Sc2ZrO5 [Cc, no. 9] by DFT-r2SCAN => density ρ 4.36 g/cm^3, E_compound − E_competing phases 59 meV/atom, cohesive energy (E_coh) 7.25 eV per atom
IrV2O6 [P4_2/mnm, no. 136] by r2SCAN+U => density ρ 7.08 g/cm^3, density of states at the Fermi energy 0.179 per eV per atom
Sr3ZrO5 [C2/m] by DFT-r2SCAN => density ρ 4.98 g/cm^3, E_compound − E_competing phases 54 meV/atom, cohesive energy (E_coh) 6.07 eV per atom
TaV2In [P4/mmm] by DFT-r2SCAN => density ρ 9.64 g/cm^3, E_compound − E_competing phases 21 meV/atom, cohesive energy (E_coh) 5.02 eV per atom, density of states at the Fermi energy 0.45 per eV per atom
Sc2VTe5 [P-1, no. 2] by r2SCAN+rVV10 => density ρ 5.57 g/cm^3, E_compound − E_competing phases 93 meV/atom, cohesive energy (E_coh) 4.25 eV per atom, density of states at the Fermi energy 0.35 per eV per atom
Nb3Pd4C3 [Pbcm, no. 57] by DFT-r2SCAN => density ρ 9.59 g/cm^3, E_compound − E_competing phases 96 meV/atom, cohesive energy (E_coh) 6.21 eV per atom, density of states at the Fermi energy 0.75 per eV per atom
ScTiSbO6 [Pna21] by r2SCAN+rVV10 => density ρ 5.10 g/cm^3, E_compound − E_competing phases 2 meV/atom, cohesive energy (E_coh) 6.10 eV per atom
FePd2Ge3 [Pnma] by DFT-PBEsol => density ρ 9.16 g/cm^3, E_compound − E_competing phases 21 meV/atom, density of states at the Fermi energy 0.36 per eV per atom
BaCuCdAlSe4 [I-4, no. 82] by r2SCAN+rVV10 => density ρ 5.38 g/cm^3, E_compound − E_competing phases 59 meV/atom, cohesive energy (E_coh) 3.90 eV per atom
SnCF8 [P-42m, no. 111] by r2SCAN+rVV10 => density ρ 3.00 g/cm^3, E_compound − E_competing phases 51 meV/atom, cohesive energy (E_coh) 4.13 eV per atom
NiTiGeO5 [P-1, no. 2] by r2SCAN+U => density ρ 5.31 g/cm^3
Sr2CuNiCoFeN4 [P1] by DFT-r2SCAN => density ρ 5.62 g/cm^3, E_compound − E_competing phases 74 meV/atom, cohesive energy (E_coh) 4.44 eV per atom, density of states at the Fermi energy 0.18 per eV per atom
ZrSi6 [Cmcm, no. 63] by DFT-r2SCAN => density ρ 3.30 g/cm^3, E_compound − E_competing phases 56 meV/atom, cohesive energy (E_coh) 5.04 eV per atom, density of states at the Fermi energy 0.11 per eV per atom
Ta7Si [P6_3/mmc, no. 194] by DFT-r2SCAN => density ρ 15.30 g/cm^3, E_compound − E_competing phases 190 meV/atom, cohesive energy (E_coh) 7.60 eV per atom, density of states at the Fermi energy 1.06 per eV per atom
ZnGeF4 [P21/c] by DFT-r2SCAN => density ρ 4.24 g/cm^3, E_compound − E_competing phases 35 meV/atom, cohesive energy (E_coh) 3.86 eV per atom
CdFe4V2O12 [P1, no. 1] by r2SCAN+U => density ρ 4.50 g/cm^3, E_compound − E_competing phases 73 meV/atom